DFT results

Q: What does DFT-PBE give for Nb5 P6 Ta1 [Imm2, No. 44] (+2.4% equibiaxial strain in (010))?
A: The cell parameter a is 3.421 Å, the lattice constant b is 9.849 Å, the c-axis length is 11.70 Å, the theoretical density is 7.007 g/cm^3, the avg. NN distance rNN is 2.560 Å and the shortest Ta–neighbor distance in the first coordination shell is 2.555 Å.

Task: estimate the DFT-PBEsol result for C4 Hf5 Mo1 [P3̄m1, No. 164] (pressurized to 6 GPa).
Answer: density of states within about 0.2 eV of the Fermi energy 0.378 states/eV per atom